[r2SCAN meta-GGA] gamma-MoC (P-6m2), (11-20)-oriented surface, 7.2 Å film: density of states within about 0.2 eV of the Fermi level = 0.414 states/eV per atom
[PET-OMat-S (machine-learned potential)] orthorhombic SnGeSi8C10 (C222): shear modulus (Hill average) = 163.5 GPa, Young's modulus (Hill average) = 381.8 GPa, highest zone-centre vibration of the computed cell = 880.3 cm⁻¹, energy of mixing from SnSi4C5 and GeSi4C5 in the I-4m2 structure = 4.173 meV/atom
[GGA-PBEsol] tetragonal CoNiIn2 (P4/mmm), (110)-oriented surface, 4.4 Å film: net magnetic moment = 0.31 μB per atom
[r2SCAN meta-GGA] rhombohedral Hf2CN (R-3m), O replacing N, 1 in 7: density of states within about 0.4 eV of the Fermi level = 0.217 states/eV per atom
[MS2] triclinic Ga5N2SbAs2 (P1) (remark: doubtful: it includes the strain energy of another functional's geometry): energy of mixing from Ga5N2As3 and Ga5N2Sb3 in the C2 structure = 15.32 meV/atom
[revPBE+D3(BJ)] monoclinic Mg5ZnO6 (P2/m), Cu replacing Zn, 1 in 4 (remark: doubtful: it includes the strain energy of another functional's geometry): substitution energy = 1.85 eV
[GGA-PBE] monoclinic AgCrP2Se6 (C2), 2D sheet, 2 layers: net magnetic moment = 0.30 μB per atom
[GGA-PBEsol] orthorhombic CdHg3Te4 (Pmm2), neutral interstitial Te, 32-atom cell: largest shift of a host atom = 1.330 Å
[GGA-PBE] trigonal Ta2TiC3 (P-3m1), (10-10)-oriented surface, 10.9 Å film: surface energy = 3.73 J/m²
[GGA-PBEsol] monoclinic TaNb2VP4 (Cm): energy of mixing from TaNb3P4 and TaV3P4 in the Cm structure = 15.37 meV/atom
[GGA-PBEsol] face-centered cubic Th, (110)-oriented surface, 8.8 Å film: density of states within about 0.2 eV of the Fermi level = 1.538 states/eV per atom
[SevenNet-l3i5 (machine-learned potential)] monoclinic TaTi2Ge2Si4 (P2): shear modulus (Hill average) = 68.77 GPa, Young's modulus (Hill average) = 178.1 GPa, highest zone-centre vibration of the computed cell = 373.4 cm⁻¹, energy of mixing from Ta3Ge2Si4 and Ti3Ge2Si4 in the C222 structure = -4.901 meV/atom